[r2SCAN] IrSr3N3 (P63/m, #176): shortest Ir–N bond length = 1.89 angstrom, shortest Sr–N bond length = 2.65 angstrom
[r2SCAN] AgSe (P-1, #2): calculated band gap E_g = 0.15 eV
[r2SCAN+rVV10] C10H2N4O8Pb3 (C2/c): elastic constant C46 = 5.6 GPa
[r2SCAN+rVV10] USr2Tl2Se6 (C2/m, #12): principal component of the electric field gradient at the uranium site = 2.78 ×10²¹ V/m², η of the EFG at U = 0.55
[r2SCAN+rVV10] BeAgKCl4 (P21/m, #11): mean Bader charge on potassium atoms = 0.87 e, mean Bader charge on silver atoms = 0.64 e, mean Bader charge on beryllium atoms = 1.72 e, mean Bader charge on chlorine atoms = -0.81 e
[r2SCAN] Rb2KCmF6 (P21/c): mean atomic volume = 20.7 Å³ per atom
[r2SCAN] Co8HfSc3 (R3m, #160): normalized volume derivative of the magnetic moment, (V/M)(dM/dV) = 1.59, bulk modulus B = 147 GPa
[r2SCAN+rVV10] HfU2K2Se6 (C2/m, #12): shortest Hf–Se bond length = 2.71 angstrom, shortest U–Se bond length = 2.92 angstrom, shortest K–Se bond length = 3.25 angstrom
[r2SCAN] Sn3CuPd4Ba2 (P-4m2, #115): number of 5p electrons per barium atom in filled states = 6.0, occupied Ba 5p band centre relative to E_F = -13.41 eV, number of 4d electrons per palladium atom in filled states = 9.4, occupied Pd 4d band centre relative to E_F = -3.04 eV, number of 3d electrons per copper atom in filled states = 9.8, occupied Cu 3d band centre relative to E_F = -2.17 eV
[r2SCAN+rVV10] CoSnSe3 (P21/m): unscreened intraband plasma energy = 1.78 eV, minimum unscreened ħω_p over polarizations = 1.10 eV, lowest plasmon excitation energy = 19.12 eV, α_s (opaque sample) = 53 %, T_vis of a 10 nm film = 27 %, energy width ΔE of the hyperbolic window = 0.07 eV
[r2SCAN] BiTi2 (I4/mmm, #139): min. magnon speed = 6.8 km/s
[r2SCAN+rVV10 shifted to the HSE06 gap] C22H32Na2O16 (P-1): direct absorption onset at α = 1 μm⁻¹ = 4.28 eV, calculated offset of the absorption onset above the band gap = 0.02 eV, direct absorption onset at α = 10 μm⁻¹ = 4.79 eV, linear absorption coefficient (direct transitions, 589 nm) = 0.00 per μm, ideal solar cell efficiency for a 0.5 μm thick absorber with direct absorption only = 0.0 %
[r2SCAN] Zr6PtZn (I4/mmm): mean Bader charge on zirconium atoms = 0.48 e, mean Bader charge on platinum atoms = -2.04 e, mean Bader charge on zinc atoms = -0.84 e
[r2SCAN] Li6Ag5Zn (C2/m): ΔH_f = -0.15 eV/atom
[r2SCAN] La6FeGa2 (P-62m): number of 4s electrons per gallium atom in filled states = 1.2, occupied Ga 4s band centre relative to E_F = -5.62 eV, number of 4p electrons per gallium atom in filled states = 2.2, occupied Ga 4p band centre relative to E_F = -1.04 eV
[r2SCAN] CuScS2 (R3m): density-of-states mass of conduction electrons = 3.3 m_0, 300 K effective density of conduction-band states N_C = 1.5e+20 per cm³, CB1–CB2 separation = 1.77 eV, effective mass (holes) = 0.76 m_0, m_h* (DOS) = 1.2 m_0, hole effective density of states (Nv) at 300 K = 3.4e+19 per cm³